DFT results

Task: estimate the HSE06 on r²SCAN geometries result for an In atom (bonded to 5 O; 3.00 Å from the defect) at interstitial H (charge -1; as a hydroxyl; nearest metals Ga at 2.4 Å, In at 2.5 Å, In at 2.7 Å, In at 2.9 Å and In at 3.0 Å) in amorphous In-Ga oxide (In:Ga = 2:1) (remark: such values missed their lab check, which had only other elements; a learned potential made the glass; the structure isn't a minimum in HSE06; it may ionize in a larger cell; metals trap two of the electrons, and in HSE06 such forms are almost never as stable as charge +1).
Answer: C_Q(¹¹⁵In) 345 MHz

Task: estimate the HSE06 on r²SCAN geometries result for an In atom (bonded to 6 O; 2.85 Å from the defect) at interstitial H (charge +1; as a hydroxyl; nearest metals Zn at 2.4 Å, In at 2.6 Å, Zn at 2.8 Å, In at 2.9 Å and In at 2.9 Å) in amorphous indium-zinc oxide (2:1 In:Zn) (remark: such values missed their lab check, which had only other elements; a learned potential made the glass).
Answer: C_Q(¹¹⁵In) -291 MHz

Task: estimate the HSE06 on r²SCAN geometries result for an In atom (with a share of the trapped electrons; neighbours O at 2.14, 2.20, 2.20, 2.28 and 2.30 Å; nearest metal In at 3.14 Å; 2.22 Å from the defect) at an O vacancy (charge 0; the missing O was bonded to 4 In; nearest metals In at 2.0 Å, In at 2.2 Å, In at 2.5 Å, In at 2.5 Å and In at 3.4 Å) in amorphous In2O3 (remark: such values missed their lab check, which had only other elements; a learned potential made the glass; it may ionize in a larger cell; the sign means little, as η is near 1).
Answer: C_Q(¹¹⁵In) 149 MHz and quadrupole asymmetry parameter η 0.96

Q: What does DFT-r2SCAN give for an In atom (bonded to 5 O; to 6 O without the defect; 2.47 Å from the defect) at an O vacancy holding two H (charge +2; as one H on metal and a hydroxyl; the missing O was bonded to 4 In; nearest metals In at 2.2 Å, In at 2.2 Å, In at 2.2 Å, In at 2.7 Å and In at 3.8 Å) in amorphous indium-gallium oxide (3:1 In:Ga) (remark: such values missed their lab check, which had only other elements; a learned potential made the glass)?
A: The C_Q(¹¹⁵In) is -214 MHz and the quadrupole asymmetry parameter η is 0.71.

Q: What does HSE06 on r²SCAN geometries give for an In atom (neighbours O at 2.07, 2.15, 2.19, 2.29 and 2.42 Å; H at 1.91 Å; nearest metal In at 3.22 Å; 1.91 Å from the defect) at an O vacancy holding one H (charge -1; as H on metal; the missing O was bonded to 3 In; nearest metals In at 1.8 Å, In at 2.1 Å, In at 2.4 Å, In at 3.4 Å and In at 3.6 Å) in amorphous indium-zinc oxide (5:1 In:Zn) (remark: such values missed their lab check, which had only other elements; a learned potential made the glass; it may ionize in a larger cell; metals trap two of the electrons, and in HSE06 such forms are almost never as stable as charge +1)?
A: The C_Q(¹¹⁵In) is 243 MHz and the quadrupole asymmetry parameter η is 0.73.

Task: estimate the LAK on r²SCAN geometries result for an In atom (bonded to 5 O; 2.83 Å from the defect) at an O vacancy (charge 0; the missing O was bonded to 4 In; nearest metals In at 1.9 Å, In at 2.3 Å, In at 2.6 Å, In at 2.6 Å and In at 2.8 Å) in In-Ga-Zn oxide (amorphous, 3:1:1 metal atomic ratio) (remark: such values missed their lab check, which had only other elements; a learned potential made the glass; it may ionize in a larger cell).
Answer: C_Q(¹¹⁵In) -240 MHz